Within DD-PBE0 on HSE06 geometries, a complex of a fluorine substitutional on oxygen and an indium substitutional on tin (F_O–In_Sn) in rutile SnO2 (charge +1, spin 1/2, about Cs symmetry, nucleus: Sn with 6 O at 2.00 to 2.17 Å, 2.17 Å from the atom with the most spin) (remark: the isotropic part lacks core polarization) is found to have a Fermi contact term of the ¹¹⁹Sn hyperfine interaction of 109 MHz and an axial component b of the tin-119 hyperfine tensor (A∥ = A_iso + 2b) of 4.45 MHz.